According to r²SCAN, CrAu₇Bi (space group Cm) has a max. atomic moment of 3.77 μB, a saturation magnetization of 0.00 T, a magnitude of the spin polarisation P at the Fermi energy of 0.00 % and a lowest energy among non-FM spin configurations, referenced to FM of -54 meV per magnetic atom.